Computed values

At the DFT (PBEsol) level, Ti substituting for Hf in HfZrV4 in F-43m (1 in 4) shows a substitution energy of 0.20 eV.